DFT results

compound & space group & theory & result \\
\hline
orthorhombic Ba1 Cu1 Ge2 O6 & Ama2, No. 40 & r2SCAN meta-GGA & maximum local moment m_max 0.68 μB; magnetisation μ_0M 0.00 T; FM stabilisation energy against the most favourable competing order -11 meV per magnetic atom \\
rhombohedral Cl3 K1 & R-3m, No. 166 & r2SCAN meta-GGA & magnetic moment per atom 0.00 μ_B/atom \\
monoclinic Ge1 Mo1 O10 Ta2 & Cm, No. 8 & r2SCAN meta-GGA & formation enthalpy -2.50 eV atom⁻¹ \\
orthorhombic Ba1 Cl4 Mg1 & Pnna, No. 52 & r²SCAN+rVV10 & average volume per atom 28.8 Å³ per atom \\
Ba2CaMgSn2 & P-4m2 & r2SCAN meta-GGA & average volume per atom 36.0 Å³ per atom \\
orthorhombic Bi2 K2 Pd1 & Cmcm, No. 63 & r2SCAN meta-GGA & ρ 5.82 g/cc; formation energy ΔE_cp relative to the most competing phases -17 meV per atom; cohesive energy per atom 2.55 eV atom⁻¹ \\
monoclinic B6 O11 Si1 & C2, No. 5 & r2SCAN meta-GGA & ρ 1.10 g/cc; formation energy ΔE_cp relative to the most competing phases 34 meV per atom; cohesive energy per atom 6.65 eV atom⁻¹ \\
EuRh4BH2 & Cmmm & r2SCAN meta-GGA & average volume per atom 12.4 Å³ per atom \\